Hf0.5Zr0.5O2 with the monoclinic P21/c structure and 6.25% cationic substitution by Ge, clamped to the polar phase's (001) plane at +2% biaxial strain, in its own lowest orientation, one quasi-random Hf15Zr15Ge2O64 cell by r2SCAN+rVV10 -> mean Born effective charge of Ge 4.42 e, mean Born effective charge of Hf 5.15 e, mean Born effective charge of Zr 5.25 e, mean Born effective charge of O -2.58 e
monoclinic (P21/c) ZrO2 with Ge on 6.25% of the cation sites, with the dopants filling adjacent cation planes in turn, normal to the polar phase's b axis, stress-free, Zr30Ge2O64 cell by r2SCAN+rVV10 -> mean Born effective charge of Ge 4.37 e, mean Born effective charge of Zr 5.28 e, mean Born effective charge of O -2.61 e